Calculations on iridarsenite (IrAs2) in P21/c with HSE06 + SOC yield an intrinsic thermopower at 600 K of 645 μV/K and an intrinsic thermopower at 900 K of 408 μV/K.
Calculations on cubic HgNaF3 in P213, #198 with DFT (r2SCAN) yield a vibrational free energy at 50 K of 36 meV/atom, a vibrational free energy at 100 K of 32 meV/atom, a vibrational free energy at 200 K of 13 meV/atom, a vibrational free energy at 298 K of -15 meV/atom, a vibrational free energy at 600 K of -144 meV/atom and a vibrational free energy at 1000 K of -374 meV/atom.